Computed values

compound & case & method & r(Ru···C) of the scissile bond in the transition structure [angstrom] & modulus of the imaginary harmonic frequency of the transition structure on a rigid slab [cm^-1] & Q$_{ads}$^TS (Bader, net) [e] & ΔE$_{ZPE}$‡ for the forward reaction [eV] \\
\hline
reaction Ru(C2H5)Cp(CO)2* → Ru(C2H5)Cp(CO)* + CO* on Ru(0001) precovered with 3.8 NH per nm² & in-plane cell area 1.59 nm² & rev-vdW-DF2 & 2.63 & 72 & -0.94 & -0.04 \\